Computed values

DFT (r2SCAN) gives Na$_2$AlOsO$_6$ in Fm-3m, no. 225 an average volume per atom of 10.4 Å^3/atom. DFT (r2SCAN) predicts that La$_3$YAl$_4$ in P4/mmm, no. 123 has a principal component of the electric field gradient at the yttrium site of 2.76 ×10²¹ V/m² and an EFG asymmetry parameter η at the Y site of 0.00.